First-principles data

NiCoSi2 (space group P4/mmm) by PET-OMat-S (machine-learned potential) → enthalpy of formation -0.4 eV atom⁻¹
ScAuGe (space group P6₃mc, No. 186) by PET-OMAD-S (machine-learned potential) → enthalpy of formation -0.8 eV atom⁻¹
PtS (space group P42/mmc) by GGA-PBEsol → enthalpy of formation -0.5 eV atom⁻¹; vs expt.: formation enthalpy = -81.6 kJ/mol, or -0.423 eV/atom (cooperite)
AlCu (space group P4/nmm, No. 129) by LAK (remark: doubtful: it includes the strain energy of another functional's geometry) → enthalpy of formation -0.1 eV atom⁻¹; vs expt.: AlCu (C2/m): formation enthalpy = -9.5 kcal/mol (298 K)
AgCuI₂ (space group I4/mcm, No. 140) by GGA-PBEsol → enthalpy of formation 0.1 eV atom⁻¹
Pb2CdTe3 (space group P-3m1) by GGA-PBEsol → enthalpy of formation -0.3 eV atom⁻¹
SnZrSe₄ (space group I4̄, No. 82) by GGA-PBEsol → enthalpy of formation -0.6 eV atom⁻¹
TlYTe2 (space group R-3m) by r²SCAN (remark: doubtful: it includes the strain energy of another functional's geometry) → enthalpy of formation -1.3 eV atom⁻¹
TaWMo₂ (space group P2/m, No. 10) by GGA-PBEsol → enthalpy of formation -0.1 eV atom⁻¹
InScAl2N4 (space group I-4) by GGA-PBEsol → enthalpy of formation -1.1 eV atom⁻¹
Ru₃Ag (space group P4/mmm, No. 123) by r²SCAN → enthalpy of formation 0.4 eV atom⁻¹
Al₂PAs (space group R3m, No. 160) by DFT-LDA → enthalpy of formation -0.5 eV atom⁻¹
SrZn₅ (space group P6/mmm, No. 191) by optB88-vdW → enthalpy of formation -0.3 eV atom⁻¹
AgCu₂Al (space group P6̄m2, No. 187) by r2SCAN+D3(BJ)-ATM → enthalpy of formation 0.3 eV atom⁻¹
cadmium(II) telluride (CdTe) (space group P6₃/mmc, No. 194) by MACE-MPA-0 (machine-learned potential) → enthalpy of formation -0.3 eV atom⁻¹; vs expt.: CdTe (F-43m): formation enthalpy = -92.5 kJ/mol (single crystal, 298 K)
Na₄H₃I (space group Pm3̄m, No. 221) by GGA-PBEsol → enthalpy of formation -0.3 eV atom⁻¹
Pb₂CdSTe₂ (space group P3̄m1, No. 164) by PET-OMAD-S (machine-learned potential) → enthalpy of formation -0.4 eV atom⁻¹
AlB2N2P (space group P3m1) by LAK → enthalpy of formation -0.7 eV atom⁻¹
CuAg₃Br₄ (space group Pm3̄m, No. 221) by BLYP (remark: doubtful: it includes the strain energy of another functional's geometry) → enthalpy of formation -0.3 eV atom⁻¹
Ge₂Si (space group Fm3̄m, No. 225) by MACE-MPA-0 (machine-learned potential) → enthalpy of formation 0.4 eV atom⁻¹
TiNbWAl₅ (space group P4/mmm, No. 123) by GGA-PBEsol → enthalpy of formation -0.2 eV atom⁻¹
ScIn₃N₄ (space group P3m1, No. 156) by GGA-PBEsol → enthalpy of formation -0.5 eV atom⁻¹
TiNbGe (space group P3m1, No. 156) by PET-MAD-S 1.6 (machine-learned potential) (remark: doubtful: it relaxed to a cell whose proportions differ from the given one's by over 8%) → enthalpy of formation -0.1 eV atom⁻¹
CoCuAl₂ (space group Fm3̄m, No. 225) by r²SCAN → enthalpy of formation -0.3 eV atom⁻¹
LuIn₃ (space group Pm3̄m, No. 221) by DFT-LDA → enthalpy of formation -0.4 eV atom⁻¹
Ti₂NbCN₂ (space group P3m1, No. 156) by PET-OMat-S (machine-learned potential) → enthalpy of formation -1.3 eV atom⁻¹
MoAg (space group Pmma) by GGA-PBEsol → enthalpy of formation 0.5 eV atom⁻¹
KLaO₂ (space group R3̄m, No. 166) by WC → enthalpy of formation -2.8 eV atom⁻¹
Rh2P (space group Fm-3m) by r²SCAN → enthalpy of formation -0.8 eV atom⁻¹
xenotime YPO4 (space group I41/amd) by rSCAN → enthalpy of formation -3.4 eV atom⁻¹
TiSe2 (space group I41/amd) by WC → enthalpy of formation -1.0 eV atom⁻¹
HfNbC2 (space group I41/amd) by DFT-LDA → enthalpy of formation -0.9 eV atom⁻¹